First-principles data

Calculations on V_O near the a-Al2O3/β-Ga2O3(-201) interface (in the amorphous Al2O3, 1.4 Å away from interface 1) with HSE06 (remark: one site in one model; a lower structure may be missing; this method missed its lab check) yield a charge transition level (CTL) +2/0 with the β-Ga2O3 VBM set to zero of 3.83 eV.
With TASK, we obtain for Al on Ga's site near the interface of amorphous SiO2 on β-Ga2O3(-201) (2.5 Å into the β-Ga2O3 from interface 1) (remark: one site in one model; a metastable level in HSE06; includes a wider rearrangement of the stack; involves a charge at which the stack's own anions bond to each other; the same calculation in HSE06 missed its lab check) a charge transition level (CTL) +2/+1 with the β-Ga2O3 VBM set to zero of 0.01 eV.